gaseous Ir(NMe2)2, name: bis(dimethylamido)iridium by ωB97X-D3(BJ) → r(Ir-N) (center to ligand) 1.881 Å, ∠N–Ir–N 178 °